GaN(0001) with NH₂ on three of every four top Ga atoms and NH₃ on the fourth, with adsorbed SiCl₄, coverage 0.95 per nm², reacted: split into SiNH2Cl3 (with NH2 from the surface, unbound) and Cl (on Ga), 1 Si-Cl bond opened by HSE06-D3//r²SCAN+rVV10 (remark: not checked against measurements; the slab has an unscreened polarization field; other products may be lower) → reactive adsorption energy from the gas (negative if exothermic) -1.70 eV
BPSG (Si₂₈B₆P₄O₇₅ model, Si:B:P = 14:3:2), reaction Si-O + H2O → Si-OH + H-O of one molecule with one Si-O bond, minimum from a search over such bonds by r²SCAN+rVV10 (remark: barely checked against measurements; the glass is a bond-switching model; probably about 0.2 eV too low, to judge by coupled cluster on molecules; the molecule may have easier ways to react) → TS energy (relative to the isolated molecule and bare glass) 0.32 eV
reaction IrCp(CO)2(g) + 4 AlH(CH3)2(g) → IrAl(s) + AlCp(g) + 2 Al(CH3)3(g) + 2 CO(g) + H2(g) + 2 CH4(g) by CCSD(T) with measured sublimation enthalpies and rev-vdW-DF2's formation energy of the solid → reaction enthalpy at 298 K -3.08 eV
gaseous Sb(vinyl)Cl2, name: dichloro(vinyl)antimony by CCSD(T)//ωB97X-D3(BJ) (remark: not checked against measurements) → VIE 9.75 eV, adiabatic ionization potential 9.32 eV, vertical electron affinity EA_v 0.13 eV, adiabatic electron affinity 1.70 eV, anion vertical electron detachment energy (VEDE) 3.26 eV
near-interfacial O vacancy in the Al₂O₃/In₀.₅Ga₀.₅As(001) heterostructure (As-terminated substrate), 5.2 Å into the amorphous Al2O3 from interface 1, the upper As-terminated (001) face of In0.5Ga0.5As against Al2O3, at a site bonded to 3 Al by HISS (remark: one site in one model; shallow levels aren't counted) → equilibrium charge state with EF = E_VBM of In₀.₅Ga₀.₅As 1 e, q(EF = E_CBM), In₀.₅Ga₀.₅As 0.00 e
hydroxylated bixbyite In₂O₃(111) surface with 3.4 bridging OH groups per nm², N atom (in C9H24HfN3; bonded to 2 C and Hf; accepting an H bond from O) of the adsorbed product of the step O-H* + Hf(NEtMe)4 → O-Hf(NEtMe)3* + HNEtMe, 0.56 nm⁻² coverage by PBEsol ΔSCF on r²SCAN+rVV10 geometries (remark: its lab check passed, but had no case like this; the product may have lower forms; less sure, as electrons probably drifted into a level that the hole pulls down) → EB(N 1s) (adsorbate-free surface E_vac = 0, calibrated to one experimental line) 402.16 eV
gas-phase ion-pair formation e⁻ + SiMe3(NMe2) → SiMe3⁺ + NMe2⁻ + e⁻ by PBE0-D3(BJ)//ωB97X-D3(BJ) (remark: not checked against measurements) → thermochemical threshold Eth(0 K) 9.67 eV
gas-phase dissociative electron attachment e⁻ + Cu(acac)(OH2) → Cu(OH2) + acac⁻, acac: acetylacetonato by PBE0-D3(BJ)//ωB97X-D3(BJ) (remark: not checked against measurements) → thermochemical threshold Eth(0 K) 1.04 eV
amorphous SiO2 with 4.1 OH per nm², reaction O-H* + Si2Cl6 → O-Si(SiCl3)Cl2* + HCl at a full inhibitor layer of (dimethylamino)trimethylsilane (bound by SiMe3(NMe2) + H* → SiC3H9* + C2H7N; 2.8 per nm²), 1.45 nm² cell by rev-vdW-DF2//r²SCAN+rVV10 (remark: not checked against measurements; one patch of a glass that a learned potential made; the slab has a lower form) → ETS relative to the separated reactants 2.12 eV, ETS − EIS, with the adsorbed state as initial state (IS) 2.58 eV, ETS(inhibited) − ETS(uninhibited), each at its best site 2.00 eV, E(adsorbed products) − E(separated reactants) 0.89 eV, energy of the separated products relative to the separated reactants 1.10 eV
bare AlN(10-10), O atom (in O2; bonded to O, and to Al of the surface; one of 2 alike) of reacted H2O2 (split into O2 (on Al) and 2 × H (on N)), coverage 1.08 per nm² by r²SCAN ΔSCF on r²SCAN+rVV10 geometries (remark: not checked against measurements; other products may be lower; less sure, as electrons probably drifted into a level that the hole pulls down) → O 1s core-level shift with respect to O bound to H and another O in gaseous H₂O₂ -5.42 eV, final-state (screening) part of the O 1s shift (relative to O bonded to H and O in gaseous H2O2) -2.80 eV
antipolar orthorhombic (Pbca) Hf0.5Zr0.5O2 with Sc on 6.25% of the cation sites and compensating vacancies on 1.56% of the O sites, clamped to the polar phase's (001) plane at +3% biaxial strain, in its own lowest orientation, one quasi-random Hf15Zr15Sc2O63 cell by r²SCAN+rVV10 → average effective coordination number of O 3.4, d_mean(O), bond length 2.155 angstrom
tetragonal (P42/nmc) Hf₀.₅Zr₀.₅O₂:Ga with Ga at a cation-site fraction of 6.25% and compensating V_O at an O-site fraction of 1.56%, Hf₁₅Zr₁₅Ga₂O₆₃ SQS supercell, one configuration, matched to the polar phase's (111) plane at +1% biaxial strain, own lowest-energy orientation by DFT-PBEsol (remark: not checked against measurements; the tetragonal cell is distorted, and is tetragonal only on average) → mean electronic dielectric constant 5.27
elementary step SiCl₂OC(CH₃)(CHC(CH₃)(O))* → acac* + SiCl₂* over the Co/Si-terminated CoSi(100) slab, acac: acetylacetonate by rev-vdW-DF2 (remark: not checked against measurements) → surface reaction energy ΔE, each adsorbate in its own cell 0.63 eV
gaseous NbH, name: niobium monohydride by ωB97X-D3(BJ) → Hirshfeld charge of the niobium atom 0.22 e, Hirshfeld charge of the hydrogen atom -0.22 e, Hirshfeld spin population ρ_spin(Nb) 3.96, Hirshfeld spin population ρ_spin(H) 0.04
gaseous Rh(EtCp)(CO)2, 10 Pa in 100 Pa of N2 by unimolecular rate theory on r²SCAN-D4//PBE0-D3(BJ) (remark: the same calculation in ωB97M-V missed its lab check on main-group rates; the program warned about an electronic state; a ground state's spin is unsure) → upper bound on the total one-step unimolecular decomposition rate constant, as log10(k/s⁻¹), at 100 °C -16.6, upper bound on the total one-step unimolecular decomposition rate constant, as log10(k/s⁻¹), at 200 °C -9.3, upper bound on the total one-step unimolecular decomposition rate constant, as log10(k/s⁻¹), at 300 °C -4.5, upper bound on the total one-step unimolecular decomposition rate constant, as log10(k/s⁻¹), at 400 °C -1.1, T at which k_uni,max = 0.01 s⁻¹ (upper bound, all one-step unimolecular decomposition channels) 370 °C
Rh(cyclo[C(CH₂)CHCHCHCH])(chd)* → Rh(chd)* + cyclo[C(CH₂)CHCHCHCH]* on Rh(211), chd: 1,3-cyclohexadiene by harmonic transition-state theory on r²SCAN+rVV10//rev-vdW-DF2 (remark: the same calculation in rev-vdW-DF2 missed its lab check on barriers; a bond is so stretched that an adsorbate may be little more than its pieces; no saddle, as the path falls straight to the products; the slab's lower magnetic state isn't used) → log10 of the forward rate constant in s⁻¹ at 200 °C 10.8, log10 of the forward rate constant in s⁻¹ at 300 °C 11.2, log10 of the forward rate constant in s⁻¹ at 400 °C 11.4
a-Al₂O₃ slab with 7.2 surface OH per nm², reaction MoCl5 → MoCl4* + Cl* at a full inhibitor layer of benzenethiol (bound by PhSH + OH* → C6H5S* + H2O; 2.7 per nm²), less one molecule per cell,, 1.11 nm² slab cell, gas phase at 10 Pa by transition-state theory on r²SCAN+rVV10 (remark: not checked against measurements; one patch of a glass that a learned potential made; the product can fall back, so it assumes a further step that takes 1 s; the slab has a lower form; with estimated vibrations) → log10 of the net turnover frequency in s⁻¹ at 250 °C, neglecting competing reactions -3.4, log10 of the net turnover frequency in s⁻¹ at 400 °C, neglecting competing reactions -5.5, log10 of the net turnover frequency in s⁻¹ at 550 °C, neglecting competing reactions -7.0
amorphous oxide with a metal composition of In:Ga:Zn = 3:1:2, O atom (bonded to 2 In and 2 Zn; 3.49 Å from the defect) at an O vacancy (charge 0; the missing O was bonded to 1 In, 2 Ga and 1 Zn; nearest metals In at 1.7 Å, Ga at 2.0 Å, Zn at 2.1 Å, Ga at 2.2 Å and In at 3.7 Å) by HSE06 on r²SCAN geometries (remark: such values missed their lab check; a learned potential made the glass; it may ionize in a larger cell) → oxygen-17 quadrupolar coupling C_Q -1.85 MHz
4H-SiC(0001), with one OH on each top Si atom, RuO4 adsorbed, 0.98 nm² cell, gas at 10 Pa by transition-state theory on rev-vdW-DF2//r²SCAN+rVV10 (remark: not checked against measurements; an electron probably moves on adsorption; on the hexagonally stacked one of this polytype's two terraces) → log10 θeq of the intact molecule at 250 °C, neglecting reactions -9.3
S adsorbed on clean Al(110), coverage 8.9 nm⁻², in-plane supercell area: 0.90 nm2 by r²SCAN+rVV10 (remark: a rebuilt layer, which a real surface needn't reach) → broken backbonds per supercell 16
short-circuited Pd(111)/wurtzite ZnO(0001)/Pd(111) capacitor, 8-cation-layer film, fcc Pd electrodes strained to the film's lattice, monodomain, sharp interfaces by PBEsol in Quantum ESPRESSO on r²SCAN+rVV10 geometries (remark: the same calculation in HSE06 missed its lab check; sensitive to spin; a band edge is near the Fermi level in r2SCAN+rVV10, so carriers may spill into the film) → conduction-band offset from the electrode Fermi level (P away from the interface) -0.13 eV, electron injection barrier at the electrode to which the polarization points 0.03 eV, Schottky barrier for holes ΦBp (P away from the contact) 0.91 eV, Schottky barrier for holes ΦBp (P toward the contact) 0.75 eV
hydroxylated MgO(111) (13.1 bridging OH/nm²), Cl atom (bonded to Hf; accepting an H bond from O; one of 4 alike) of intact adsorbed HfCl4, 1.09 nm⁻² coverage by HSE06 ΔSCF on r²SCAN+rVV10 geometries (remark: its lab check passed, but had no case like this) → EB(Cl 2p3/2) (adsorbate-free surface E_vac = 0, calibrated to one experimental line) 200.62 eV
the 180° domain wall on (010) in polar orthorhombic (Pca21) Hf0.875Zr0.125O2, with the tetragonal pattern reversed and the polar layers in register, which is locally Pbca, one random arrangement of 168 sites by PBEsol on r²SCAN+rVV10 geometries (remark: not checked against measurements) → DW energy -30 mJ/m², mean barrier for the wall to move one step, held flat (with oxygen crossing the cation plane) 247 mJ/m²
Si2 Ta1 (P6₂22, no. 180), vacancies created by randomly removing Ta atoms, Ta-site fraction 17%, overall site fraction 5.8/100, no phonons, direction-averaged by r²SCAN + Kubo-Greenwood on PBEsol geometries (remark: not checked against measurements) → residual resistivity ρ0 182 μΩ·cm, specific residual resistivity of the defects ρ0/c 31 μΩ cm per % of sites